First-principles data

β-Ga2O3, nitrogen-gallium pair (N_O–Ga_i), charge +1, spin 1/2, on the O site with 3 Ga at a mean 1.87 Å, about Cs symmetry, nucleus: O with 4 Ga at 1.89 to 2.18 Å, 3.06 Å from the atom with the most spin by hybrid DFT (HSE06) (remark: this charge is never the stable one) -> net p spin on the atom (in its PAW sphere) 0.041 electrons
ordered Hf0.5Zr0.5O2 (Pc), carbon-strontium pair (C_O–Sr_Hf), polar orthorhombic phase, Hf and Zr in alternate (001) planes, charge +1, spin 1/2, on the O site with 2 Hf and 2 Zr at a mean 2.19 Å, about C1 symmetry, nucleus: O with 1 C at 1.38 Å, 2 Hf at 2.14 to 2.56 Å and 1 Zr at 2.31 Å, 1.38 Å from the atom with the most spin by hybrid DFT (HSE06) (remark: this charge is never the stable one) -> net p spin on the atom (in its PAW sphere) 0.058 electrons